{"compound": "NiV2O6", "system": "sheet, +1.5% biaxial strain in its plane", "method": "PBEsol+U", "VBM depth below vacuum [eV]": 6.71}
{"compound": "Bi₂Te₂S", "system": "2D slab, +4% in-plane biaxial strain", "method": "PBE+D4", "VBM depth below vacuum [eV]": 5.67}
{"compound": "gallium monotelluride", "system": "2D slab, +2% in-plane biaxial strain", "method": "HSE06@PBE", "VBM depth below vacuum [eV]": 5.59}
{"compound": "In₂Ga₂SSe₃", "system": "2D slab", "method": "PBEsol", "remark": "doubtful", "VBM depth below vacuum [eV]": 6.22}